Calculated properties

Co₅₀Mo₅₀ (amorphous), melt-quenched, collinear ferromagnetic initialisation by PBEsol (remark: a learned potential made the glass) -> typical Co–Co nearest-neighbor distance 2.35 Å, typical d(Co–nearest Mo) 2.41 Å, typical Mo–Mo nearest-neighbor distance 2.58 Å